Computed values

L12 NbRu3 (space group Pm-3m), (111) surface | r²SCAN | work function φ: 4.65 eV
Tl3TaSe4 (space group I-43m), (110) surface | r2SCAN+rVV10 | E_vac − E_VBM: 5.41 eV